| formula | space group | functional | remark | magnetic moment per atom [μB/atom] |
|---|---|---|---|---|
| K2Cu2PtS4 | C2/m | DFT-r2SCAN | - | 0.00 |
| CdTe2 | Pnnm | r²SCAN+rVV10 | - | 0.00 |
| NaBa2La(CN2)4 | P422 | DFT-r2SCAN | - | 0.00 |
| RbAgHfTe2S | P21/m | r²SCAN+rVV10 | - | 0.00 |
| Hg4Cd30Te | P3 | r²SCAN+rVV10 | - | 0.00 |
| RhSn12Ge2TaO32 | Fmmm | DFT-HSE06 | - | 0.00 |
| Pt5In3 | R3m | DFT-r2SCAN | - | 0.00 |
| Ge2Ta4N3 | P-6m2 | DFT-r2SCAN | - | 0.00 |
| LiTiPd | P4/nmm | BEEF-vdW | - | 0.00 |
| Zr12Si8SeS3 | Pmmn | DFT-r2SCAN | - | 0.00 |
| Hf5Sb3 | I4/mcm | DFT (LDA) | - | 0.00 |
| Sr4U2O9 | P21/c | r²SCAN+U | the magnetic order is undecided | 0.07 |